Calculated properties

- strontium oxide (SrO) (space group Pm-3m): r²SCAN magnetization M 0.00 μB/atom
- LiTaOF4 (space group C2/c): r2SCAN+rVV10 E<sub>form</sub> -3.40 eV/atom